DFT results

DFT-r2SCAN predicts that the (110) surface of chalcopyrite CuGaTe2 (I-42d) (8.5 Å film) has a computed band gap of 1.03 eV. Experimentally, bulk CuGaTe2 (chalcopyrite, I-42d) has a band gap of 1.23 eV. DFT-PBEsol gives Au5Ag2In3 (001) (C2/c) (thickness t = 10.3 Å) a γ_surf of 0.88 J m⁻². r²SCAN+rVV10 gives a Nb-for-Zn substitution in pyrite-type ZnO2 (substitution level 1/8) a total magnetization of the cell of 3 μ_B and a maximum local spin moment of 0.638 μ_B. DFT-HSE06 gives a neutral He interstitial in K2Pd3Se4 (Fddd) (36-atom cell, chemical potentials of the pure elements) (remark: doubtful: it includes the strain energy of another functional's geometry) a defect formation energy of 0.44 eV. MS0 gives Mo substituting for Ta (site 2 of 2) in SrTa4O11 (P6322) (1 in 8) a total magnetization of the cell of 1 μ_B and a maximum local spin moment of 0.847 μ_B. DFT-PBEsol gives a Mn-for-Cu substitution (5-fold site) in Sr2MgCu3As4 (C222) (substitution level 1/9) (remark: doubtful) a spin polarization P close to the Fermi level of -13.14 %. DFT-PBEsol gives the (101) surface of Co2Al3 (I4/mmm) (8.6 Å film) a mean nearest-neighbour (NN) spacing of 2.406 Å, a separation of the film's two opposite outermost atomic planes of 7.703 Å and a shortest interatomic contact of 2.302 Å. SG4 gives the (100) surface of Sc5GeTe5 (C2/m) (12.1 Å film) an average DOS within approximately ±0.2 eV of the Fermi level of 0.400 states/eV per atom. DFT-r2SCAN gives a Pb-for-Al substitution in ScAgCuAl (F-43m) (substitution level 1/8) a substitution energy of 0.69 eV. DFT-r2SCAN predicts that Cu2NiO3 (100) (Pmmn) (thickness t = 5.9 Å) (remark: not the ground state) has a work function φ of 4.84 eV. DFT-HSE06 predicts that Pd4Cu3Al2 (11-20) (P-3m1) (thickness t = 8.4 Å) has a work function φ of 4.60 eV. DFT (LDA) gives a 2D sheet of GeAs2 (Pbam) (2-layer stack) an E_vac − E_CBM of 4.26 eV. DFT (LDA) gives a neutral vacancy on the vanadium sublattice (8-fold site) in V3O7 (Pmmn) (supercell size: 40 atoms) a computed maximum gap around the Fermi energy of 1.089 eV and a computed energy gap between occupied and unoccupied states of 1.089 eV. DFT-PBEsol predicts that Pb6S5Te (C2/m) (remark: doubtful: the gap is so narrow that the bands may be inverted) has an effective mass of electrons of 0.12 m0. DFT-HSE06 gives Fe5PtPdNi3 (110) (P4mm) (thickness t = 3.7 Å) a magnetic moment of 1.95 Bohr magnetons per atom. SCAN+rVV10 gives the (001) surface of Ta3WMo8 (Immm) (4.8 Å film) a work function φ of 4.02 eV.